Simulation summary

According to hybrid DFT (HSE06), K3VS2Se2 [Cmm2] has a m_e* of 3.30 m₀.
According to revTPSS, tetragonal LiVN₂ [I4̄2d, No. 122] has a m_e* of 0.62 m₀.
At the DFT (r2SCAN) level, orthorhombic Ba₄AsCl₅ [Immm, No. 71] shows a m_e* of 0.52 m₀.
At the DFT (LDA) level, rhombohedral Ba₃ZnO₄ [R3̄c, No. 167] shows a m_e* of 0.87 m₀.
At the r2SCAN+D3(BJ)-ATM level, Cs4H4Se3S [Cm] shows a m_e* of 0.39 m₀.
According to DFT (r2SCAN), orthorhombic sodium bismuth titanate [Imm2, No. 44] (remark: doubtful) has a m_e* of 0.94 m₀.
At the DFT (LDA) level, tetragonal BeCN₂ [I4̄m2, No. 119] shows a m_e* of 0.77 m₀.
According to HSEsol, orthorhombic BaCa₂S₃ [Immm, No. 71] (remark: doubtful) has a m_e* of 0.40 m₀.
At the DFT (r2SCAN) level, monoclinic ordered Sn₀.₄Ge₀.₆Se₀.₄Te₀.₆ [Cm, No. 8] shows a m_e* of 0.17 m₀.
At the DFT (r2SCAN) level, monoclinic ordered Ba₀.₂₅Sr₀.₅Ca₀.₂₅Se₀.₂₅S₀.₇₅ [Pm, No. 6] (remark: doubtful) shows a m_e* of 0.43 m₀.
At the optPBE-vdW level, trigonal RbInAsH [P3m1, No. 156] shows a m_e* of 0.07 m₀.
At the HISS+SOC level, tetragonal KCuC₂ [P4/mmm, No. 123] shows a m_e* of 0.57 m₀.
At the hybrid DFT (HSE06) level, RbKAuBi [Ama2] shows a m_e* of 0.22 m₀.
According to r2SCAN+rVV10, rhombohedral Pb₄ZnS₄Se [R3m, No. 160] has a m_e* of 0.27 m₀.
According to MS2, triclinic ordered InAl₀.₅Ga₀.₅Se₃ [P1, No. 1] has a m_e* of 0.20 m₀.
At the MS0 level, CsKNa2S2 [P4mm] shows a m_e* of 0.33 m₀.